DFT results

formula & symmetry & case & functional & remark & result \\
\hline
diamond-structure Si (Fd-3m) in which Se replaces 1.56% of the atoms (N_Se = 7.7×10²⁰ cm⁻³) & - & periodic array of neutral dopants, at the undoped r2SCAN lattice, no spin-orbit coupling & LAK on r²SCAN geometries & not checked against measurements; its carriers are neither clearly free nor bound & ΔE_VBM (doped minus undoped, host cores aligned) -0.092 eV; spectral weight retained by the valence band edge 97 %; selenium character of the valence band edge 1.8 % \\
pre-reaction complex of the gas-phase ligand exchange Mo(CH2CHCH2)4 + AlCl3 → Mo(CH2CHCH2)3Cl + Al(CH2CHCH2)Cl2 & - & singlet & ωB97X-D3(BJ) & - & Mo–C distance (bond broken in the reaction) 2.26 angstrom; molybdenum-carbon bond order from Mayer analysis for the bond that the reaction breaks 1.61; Al–Cl distance (bond broken in the reaction) 2.11 angstrom; aluminum-chlorine bond order from Mayer analysis for the bond that the reaction breaks 1.13; Mo–Cl distance (bond formed in the reaction) 5.13 angstrom; Mayer bond index of the Mo-Cl bond that the reaction creates 0.00 \\
α-cristobalite SiO2(101) with a single-silanol density of 4.9 nm⁻² & - & band of the antisymmetric Si-Cl stretch of Cl bonded to Si (3 modes per cell) at the reacting site after the step O-SiMe3* + Si2Cl6 → O-Si(SiCl3)Cl2* + SiMe3Cl (earlier: SiMe3(NMe2) binds at O-H and loses NMe2 as HNMe2; SiCl3 = trichlorosilyl), 1.6 nm² cell & rev-vdW-DF2 & not checked against measurements; the product may have lower forms & surface-normal component of the infrared intensity per cell 79 km/mol \\
splitting of RuCl2(CO)3* into RuCl2(CO)2* and CO* on the (0001) face of ruthenium with preadsorbed boron at 23.6 × 10¹⁴ cm⁻² & - & 1.02 nm² cell & r²SCAN+rVV10//rev-vdW-DF2 & the same calculation in rev-vdW-DF2 missed its lab check on clean surfaces' barriers; the surface itself rearranges; the layer has a lower arrangement that the search missed; the barrier may be too high, as the path starts above the reactants' lowest state; the saddle has no imaginary mode on a rigid slab; the search may have missed a lower arrangement of the layer; a lower path, on which other bonds change too, may exist & forward activation barrier from the adsorbed reactant 0.56 eV \\
amorphous phase of In-Ga-Zn-O with 2:1:3 cation stoichiometry & - & Zn atom (bonded to 4 O; to 5 O without the defect; 3.76 Å from the defect) at interstitial H (charge -1; as H on metal; nearest metals Zn at 1.6 Å, Zn at 1.7 Å, Zn at 2.8 Å, Zn at 2.8 Å and Ga at 3.0 Å) & r²SCAN & such values missed their lab check; a learned potential made the glass; usually not the lowest form at this charge & ⁶⁷Zn C_Q -32.9 MHz; quadrupolar asymmetry 0.71 \\
near-interface Al-O bond (regular, non-defective) in the Al2O3/Si(001) stack & - & 1.8 Å into the amorphous Al2O3 from interface 1, the upper (001) face of Si against Al2O3, total charge 0, reaction: Al-O + H2O → Al-OH + H-O & r²SCAN+rVV10 & one path at one site in one model; an end point may not be fully relaxed; not checked against measurements & energy of the reaction-path end point relative to the neutral site and H2O at infinite separation -0.72 eV \\
hydroxylated (-111) face of monoclinic-phase ZrO2 bearing 4.5 bridging OH groups per square nanometer & - & surface Zr atom (bonded to 6 O, and to Cl of the adsorbate; 1.5 Å below the adsorbate-free surface's top heavy atom) beside reacted SOCl2 (split into OS (on O and Zr), HCl (with H from the slab, on Zr) and Cl (on Zr)), coverage 0.75 per nm² & HSE06 ΔSCF on r²SCAN+rVV10 geometries & its lab check passed, but had no case like this; other products may be lower; less sure for a transition metal in a compound & zirconium 3d5/2 core-electron binding energy shift (ΔCEBE) from the same level in the substrate 0.16 eV \\
AlAs & - & In_i migration, path: the lowest for long-range travel, charge +3 & HSE & not checked against measurements & migration energy barrier 1.52 eV \\
SiCl4 adsorbed on Si-terminated tetragonal MoSi2(112) precovered with 3.6 (Cp) per nm² & - & 1.65 nm² cell & r²SCAN+rVV10//rev-vdW-DF2 & the same calculation in rev-vdW-DF2 missed its lab check on clean surfaces; the search may have missed a lower arrangement of the layer; the clean surface's cell may differ in width & change in E_ads with respect to the pristine surface (positive = less strongly bound) 0.03 eV \\
4H-SiC & P63mc & Mg on Si's site next to P on C's site, on the quasi-cubic site of C and the quasi-cubic site of Si, net spin 2 μB at charge +1 and 1 μB at charge 0 & r²SCAN & the spin is unsure; such barriers missed their lab check, and real ones can be far lower & classical activation energy for hole capture at charge 0, from the CC diagram 0.01 eV; Marcus barrier for hole capture in charge state 0 0.01 eV \\
AlH(CH3) on Al-terminated RuAl(100) with 11.2 preadsorbed CO per nm² & - & 1.07 nm² cell & RPBE//rev-vdW-DF2 & the same calculation in rev-vdW-DF2 missed its lab check on clean surfaces; the layer rearranges into a higher form than its reference, and a lower one may exist; an adsorbed state may be short-lived & formation energy from bulk Al and gaseous CH4 1.85 eV \\
uncovered (0001) face of cobalt & - & C atom (in CO; bonded to O, and to 3 Co of the surface) of the adsorbed product of the step Mo(CO)6 → Mo(CO)5* + CO*, coverage 1.19 per nm² & PBEsol ΔSCF on r²SCAN+rVV10 geometries & not checked against measurements; the product may have lower forms & C 1s core-level shift (work function of the adsorbate-free surface added) with respect to C bound to O and Mo in gaseous molybdenum hexacarbonyl -2.97 eV \\